{"compound": "Ra3AsI3", "space_group": "I4_132", "method": "r²SCAN+rVV10", "magnetization M [μ_B/atom]": 0.00}
{"compound": "YBiSe3", "space_group": "Pnma", "method": "r²SCAN+rVV10", "magnetization M [μ_B/atom]": 0.00}
{"compound": "ZnCoMoCl7", "space_group": "Cmc21", "method": "PBE", "magnetization M [μ_B/atom]": 0.00}
{"compound": "PbSbO2Br", "space_group": "Cmcm", "method": "r²SCANh", "magnetization M [μ_B/atom]": 0.00}
{"compound": "CuNi2O3", "space_group": "C2", "method": "r²SCAN+U", "magnetization M [μ_B/atom]": 0.00}
{"compound": "CsKSn2O3", "space_group": "R32", "method": "r²SCAN+rVV10", "magnetization M [μ_B/atom]": 0.00}
{"compound": "YBi3", "space_group": "P6_3/mmc", "method": "r2SCAN", "magnetization M [μ_B/atom]": 0.00}
{"compound": "Ba2Ni3O8", "space_group": "R-3m", "method": "r²SCAN+U", "magnetization M [μ_B/atom]": 0.00}
{"compound": "Zr3Si2", "space_group": "P4/mbm", "method": "PBE", "magnetization M [μ_B/atom]": 0.00}
{"compound": "PmZnSbO", "space_group": "P4/nmm", "method": "PBEsol", "remark": "4f moments left out", "magnetization M [μ_B/atom]": 0.00}
{"compound": "CsTlCl2", "space_group": "Fm-3m", "method": "HSEsol", "magnetization M [μ_B/atom]": 0.00}
{"compound": "YAl2As", "space_group": "P4/mmm", "method": "r2SCAN", "magnetization M [μ_B/atom]": 0.00}
{"compound": "SrLaFeTcO6", "space_group": "Pc", "method": "r2SCAN", "magnetization M [μ_B/atom]": 0.20}
{"compound": "K2Te3", "space_group": "Cmc2_1", "method": "r²SCAN+rVV10", "magnetization M [μ_B/atom]": 0.00}
{"compound": "ZrSb", "space_group": "Fm-3m", "method": "PBE", "magnetization M [μ_B/atom]": 0.00}
{"compound": "MgRh2H5", "space_group": "P4/mmm", "method": "r2SCAN", "magnetization M [μ_B/atom]": 0.00}
{"compound": "VFe2B2", "space_group": "Pmma", "method": "r2SCAN", "remark": "the magnetic order is undecided", "magnetization M [μ_B/atom]": 1.00}
{"compound": "Sr2Ta2O7", "space_group": "Cmcm", "method": "r²SCANh", "magnetization M [μ_B/atom]": 0.00}
{"compound": "Ba2HgO2I2", "space_group": "C2/m", "method": "r2SCAN", "magnetization M [μ_B/atom]": 0.00}
{"compound": "RbLiBe2As2", "space_group": "P-3m1", "method": "r2SCAN", "magnetization M [μ_B/atom]": 0.00}
{"compound": "ThPtC6", "space_group": "P6/mmm", "method": "r²SCAN+rVV10", "magnetization M [μ_B/atom]": 0.00}
{"compound": "Au2Sc5F21", "space_group": "P-1", "method": "r²SCAN+rVV10", "magnetization M [μ_B/atom]": 0.00}
{"compound": "LiLuOF2", "space_group": "Pbcm", "method": "PBEsol", "magnetization M [μ_B/atom]": 0.00}
{"compound": "Te2Se", "space_group": "C2", "method": "r²SCAN+rVV10", "magnetization M [μ_B/atom]": 0.00}